When S solute at the Σ9 (221)[1-10] STGB in fcc Cu (substituting for Cu, 2.61 solute atoms per nm²) is calculated with LAK + Landauer transport (remark: the same calculation in r2SCAN missed its lab check on pure metals' clean boundaries), the change in specific resistance relative to the clean grain boundary is 0.284 fΩ m², the Sharvin-corrected specific resistance is 0.538 fΩ m², the mean electron reflection probability is 37.9 % and the Landauer G/A is 0.7056 ×10¹⁵ S/m².
When a Zn atom (bonded to 4 O; to 5 O without the defect; 2.65 Å from the defect) at an O vacancy holding one H (charge +1; as H on metal; the missing O was bonded to 1 Ga and 3 Zn; nearest metals Ga at 1.9 Å, Zn at 2.1 Å, Zn at 2.7 Å, Zn at 3.3 Å and Zn at 3.4 Å) in low-density a-InGaZnO4 model with ρ = 5.53 g·cm⁻³ is calculated with r2SCAN meta-GGA (remark: not checked against measurements; a learned potential made the glass; without the cell's charged background, about 0.2 eV higher per unit of positive charge; with the core hole its sign may differ), the Zn 1s binding energy shift in the initial-state approximation, relative to the Zn mean in the pristine film is 0.34 eV and the initial-state chemical shift of the Zn 1s XPS binding energy from the same atom's defect-free value is 0.20 eV.